Calculated properties

Within PBE, Ga$_2$PAs (P-4m2) ([110]–[001] shear strain: +0.75%) is found to have a mean nearest-neighbour distance of 2.425 Å, a shortest As nearest-neighbour distance of 2.463 Å and a d$_{max}$ from As to its first coordination shell of 2.470 Å.
Within PBE+D3(BJ), BiGaTa$_2$Se$_8$ (P2) (in the BiInTa$_2$Se$_8$ lattice) is found to have a mean nearest-neighbour distance of 2.550 Å and an average nearest-neighbor distance at the 6-coordinate Ga site of 2.735 Å.
Hf3ZrO8 (P1) (+1.5% biaxial strain in the (001) plane, other dimensions held) was studied in PBEsol, where its mean nearest-neighbour distance equals 2.073 Å, its shortest Hf nearest-neighbour distance equals 2.040 Å and its d$_{max}$ from Hf to its first coordination shell equals 2.260 Å.
Sc$_5$In$_3$N$_8$ (Pmm2) (uniaxial ε_[010] = +2.4%, ε$_⊥$ = 0) was studied in PBE, where its mean nearest-neighbour distance equals 2.269 Å, its shortest N nearest-neighbour distance equals 2.219 Å and its d$_{max}$ from N to its first coordination shell equals 2.420 Å.
Within PBE, hexagonal Ni$_2$P (in the Mn$_2$P lattice) is found to have a mean nearest-neighbour distance of 2.304 Å and a mean first-shell distance ⟨R⟩ for the Ni site of 2.489 Å.
hcp Sc ((10-10) in-plane biaxial strain of +2.25%, no out-of-plane cell relaxation) was studied in r2SCAN, where its mean nearest-neighbour distance equals 3.287 Å, its shortest Sc nearest-neighbour distance equals 3.287 Å and its d$_{max}$ from Sc to its first coordination shell equals 3.404 Å.
ScGaAl2O6 (P-3m1) (on the lattice of ScInAl2O6) was studied in PBE, where its mean nearest-neighbour distance equals 1.959 Å and its average nearest-neighbor distance at the 6-coordinate Ga site equals 2.129 Å.
Within r2SCAN, ZrTi$_3$Si$_3$Ge (Pm) ((001) in-plane biaxial strain of +2.4%, no out-of-plane cell relaxation) is found to have a mean nearest-neighbour distance of 2.578 Å, a shortest Zr nearest-neighbour distance of 2.689 Å and a d$_{max}$ from Zr to its first coordination shell of 2.974 Å.
Within PBE, ZrSiO$_4$ (Cmmm) (in the TiSiO$_4$ lattice) is found to have a mean nearest-neighbour distance of 1.795 Å and an average nearest-neighbor distance at the 6-coordinate Zr site of 2.016 Å.
Within rev-vdW-DF2, MoO$_2$Br$_2$ (Cc) ([001]–[010] shear strain: +1.5%) is found to have a mean nearest-neighbour distance of 2.039 Å, a shortest Mo nearest-neighbour distance of 1.742 Å and a d$_{max}$ from Mo to its first coordination shell of 1.765 Å.
elpasolite Cs$_2$KInF$_6$ (Fm-3m) ([110]–[001] shear strain: +1.5%) was studied in PBE, where its mean nearest-neighbour distance equals 2.405 Å, its shortest Cs nearest-neighbour distance equals 3.319 Å and its d$_{max}$ from Cs to its first coordination shell equals 3.376 Å.
Within r2SCAN, In$_3$AlN$_4$ (Pm) ((100) in-plane biaxial strain of +1.5%, no out-of-plane cell relaxation) is found to have a mean nearest-neighbour distance of 2.040 Å, a shortest N nearest-neighbour distance of 1.896 Å and a d$_{max}$ from N to its first coordination shell of 2.257 Å.
Within PBE+D3(BJ), Ga4TeSeS2 (P3m1) (+1.6% biaxial strain in the (0001) plane, other dimensions held) is found to have a mean nearest-neighbour distance of 2.465 Å, a shortest S nearest-neighbour distance of 2.423 Å and a d$_{max}$ from S to its first coordination shell of 2.424 Å.
Within PBEsol, MgGeN2 (R3m) (+1.5% biaxial strain in the (0001) plane, other dimensions held) is found to have a mean nearest-neighbour distance of 1.890 Å, a shortest Mg nearest-neighbour distance of 2.012 Å and a d$_{max}$ from Mg to its first coordination shell of 2.157 Å.
Within PBE, CoNiGeSi (Pm) (uniaxial ε_[100] = -2.4%, ε$_⊥$ = 0) is found to have a mean nearest-neighbour distance of 2.292 Å, a shortest Si nearest-neighbour distance of 2.258 Å and a d$_{max}$ from Si to its first coordination shell of 2.699 Å.
Within PBE, cubic perovskite BaTiO$_3$ ((110) in-plane biaxial strain of +2.4%, no out-of-plane cell relaxation) is found to have a mean nearest-neighbour distance of 2.199 Å, a shortest Ba nearest-neighbour distance of 2.840 Å and a d$_{max}$ from Ba to its first coordination shell of 2.908 Å.
Within PBE, GeSi$_3$O$_8$ (C2) ((001) in-plane biaxial strain of +4.5%, no out-of-plane cell relaxation) is found to have a mean nearest-neighbour distance of 1.649 Å, a shortest Si nearest-neighbour distance of 1.631 Å and a d$_{max}$ from Si to its first coordination shell of 1.649 Å.
TiSi2C3 (P3m1) (-2.25% biaxial strain in the (0001) plane, other dimensions held) was studied in PBEsol, where its mean nearest-neighbour distance equals 1.885 Å, its shortest Ti nearest-neighbour distance equals 1.947 Å and its d$_{max}$ from Ti to its first coordination shell equals 2.056 Å.
Within PBE, SrPbTiSnO$_6$ (R3m) (uniaxial ε_[0001] = +1.5%, ε$_⊥$ = 0) is found to have a mean nearest-neighbour distance of 2.134 Å, a shortest Sr nearest-neighbour distance of 2.795 Å and a d$_{max}$ from Sr to its first coordination shell of 2.992 Å.
KLaAu$_4$O$_8$ (I-4) (in the RbLaAu$_4$O$_8$ lattice) was studied in PBEsol, where its mean nearest-neighbour distance equals 2.094 Å and its average nearest-neighbor distance at the 8-coordinate K site equals 2.757 Å.
Within PBE, TiZrO$_4$ (P-4m2) (in the HfZrO$_4$ lattice) is found to have a mean nearest-neighbour distance of 2.018 Å and an average nearest-neighbor distance at the 4-coordinate Ti site of 1.993 Å.
A sheet of WS$_2$ (under an in-plane biaxial strain of +1%) was studied in PBE, where its mean nearest-neighbour distance equals 2.427 Å, its thickness between the outermost atoms equals 3.121 Å, its shortest S nearest-neighbour distance equals 2.427 Å and its d$_{max}$ from S to its first coordination shell equals 2.427 Å.
As$_2$S$_3$ (P-1) (uniaxial ε_[100] = -2.25%, ε$_⊥$ = 0) was studied in PBE+D3(BJ), where its mean nearest-neighbour distance equals 2.279 Å, its shortest S nearest-neighbour distance equals 2.267 Å and its d$_{max}$ from S to its first coordination shell equals 2.305 Å.
ZrP$_2$ (P6/mmm) (in the YP$_2$ lattice) was studied in PBEsol, where its mean nearest-neighbour distance equals 2.590 Å and its average nearest-neighbor distance at the 12-coordinate Zr site equals 3.011 Å.
Within PBE, BaSnO2S (Pm) (on the lattice of BaTiO2S) is found to have a mean nearest-neighbour distance of 2.228 Å and an average nearest-neighbor distance at the 3-coordinate Sn site of 2.019 Å.
NbZr$_3$O$_8$ (P-4m2) ((001) in-plane biaxial strain of -3%, no out-of-plane cell relaxation) was studied in PBEsol, where its mean nearest-neighbour distance equals 2.044 Å, its shortest O nearest-neighbour distance equals 2.020 Å and its d$_{max}$ from O to its first coordination shell equals 2.592 Å.
wurtzite GaAs (P6$_3$mc) ([11-20]–[1-100] shear strain: +4.5%) was studied in r2SCAN, where its mean nearest-neighbour distance equals 2.436 Å, its shortest As nearest-neighbour distance equals 2.436 Å and its d$_{max}$ from As to its first coordination shell equals 2.470 Å.
MgZnSe2 (P4/mmm) (+4.5% shear strain between [110] and [001]) was studied in PBE, where its mean nearest-neighbour distance equals 2.721 Å, its shortest Zn nearest-neighbour distance equals 2.721 Å and its d$_{max}$ from Zn to its first coordination shell equals 2.724 Å.
InNbO2Te2 (P21) (+2% uniaxial strain along [001], other dimensions held) was studied in PBEsol, where its mean nearest-neighbour distance equals 2.265 Å, its shortest O nearest-neighbour distance equals 1.819 Å and its d$_{max}$ from O to its first coordination shell equals 1.970 Å.
Within PBE, pyrochlore Bi$_2$Sn$_2$O$_7$ (uniaxial ε_[001] = +2%, ε$_⊥$ = 0) is found to have a mean nearest-neighbour distance of 2.170 Å, a shortest Bi nearest-neighbour distance of 2.343 Å and a d$_{max}$ from Bi to its first coordination shell of 2.650 Å.
GaAlNP (Pm) ([010]–[100] shear strain: +4.5%) was studied in PBEsol, where its mean nearest-neighbour distance equals 2.037 Å, its shortest N nearest-neighbour distance equals 1.884 Å and its d$_{max}$ from N to its first coordination shell equals 2.166 Å.
CdCO$_3$ (R-3c) (in the ZnCO$_3$ lattice) was studied in PBEsol, where its mean nearest-neighbour distance equals 1.437 Å and its average nearest-neighbor distance at the 6-coordinate Cd site equals 2.118 Å.